Calculated properties

## InGaZnO₄ in a low-density amorphous state at 5.24 g/cm³, O atom (neighbours Ga at 1.92 Å (which has 4 O), In at 2.16 Å (4 O), In at 2.37 Å (6 O), Zn at 2.37 Å (4 O); 2.19 Å from the defect) at an O vacancy (charge +2; the missing O was bonded to 1 In and 2 Ga; nearest metals Ga at 1.9 Å, Ga at 2.0 Å, In at 2.6 Å, In at 3.0 Å and Zn at 3.5 Å), spectrum broadened by 1 eV, photon energies calibrated using the experimental ZnO peak
r²SCAN with a full core hole results
remark: such values missed their lab check; a learned potential made the glass
onset of the O K-edge absorption (where the cross-section reaches 0.25 Mb): 531.48 eV
centroid of the O K-edge absorption (over 528 to 548 eV): 537.93 eV
peak energy of the O K-edge absorption (1st of 2 peaks): 532.8 eV
peak energy of the O K-edge absorption (2nd of 2 peaks): 540.9 eV